{"compound": "zinc-blende InP", "system": "P–Be complex (P(In)–Be(In)), charge +1, atom: Be with 4 P at 2.19 to 2.49 Å, part of the defect", "method": "r2SCAN ΔSCF", "remark": "such values missed their lab check, which had only other elements; one k-point can split like atoms by about 0.3 eV; functionals differ on Be's initial-state shifts", "initial-state part of the Be 1s shift (relative to Be on In's site at charge -1) [eV]": 0.63, "final-state (screening) part of the Be 1s shift (relative to Be on In's site at charge -1) [eV]": 0.10}